[r²SCAN] Hf2Ti4Al3N3 (hafnium titanium aluminum nitride) in C2/c, No. 15: ΔHf = -1.26 eV per atom
[r²SCAN] Ac3NpP2N8 in P-3m1, No. 164: ΔHf = -1.37 eV per atom
[r²SCAN] RbK2YF6 (rubidium potassium yttrium fluoride) in P2_1/c, No. 14: ΔHf = -3.56 eV per atom
[r²SCAN] La3BeVS7 (lanthanum beryllium vanadium sulfide) in P6_3, No. 173: ΔHf = -2.01 eV per atom
[r²SCAN] CaSiAs2 in C2/c, No. 15: ΔHf = -0.70 eV per atom
[r²SCAN] Sc-Mg-In compound Sc3MgIn4 in I4/mmm, No. 139: ΔHf = -0.47 eV per atom
[r²SCAN] Bi3W2SbO12 in P1, No. 1: ΔHf = -1.83 eV per atom
[r2SCAN+U] Cu3Mo2O9 in Pnma: ΔHf = -1.44 eV per atom
[r²SCAN] KBa3TaO6 in R-3c: ΔHf = -2.94 eV per atom
[r²SCAN] Pd-Ga compound PdGa2 in Fm-3m, No. 225: ΔHf = -0.44 eV per atom
[r²SCAN] V2Ru2SbAs in Pm, No. 6: ΔHf = -0.37 eV per atom
[r²SCAN] Rh-Ir compound Rh8Ir in I4/mmm, No. 139: ΔHf = -0.01 eV per atom
[r²SCAN] YFeSi2 (yttrium iron silicide) in P2_1/m, No. 11: ΔHf = -0.63 eV per atom
[r²SCAN] Th-Sc-Al compound Th2ScAl3 in P6_3/mmc, No. 194: ΔHf = -0.43 eV per atom
[r²SCAN] SrPd3CuB (strontium palladium copper boride) in P6/mmm, No. 191: ΔHf = -0.49 eV per atom
[r²SCAN] cerium (Ce) in Cmcm, No. 63: ΔHf = 0.03 eV per atom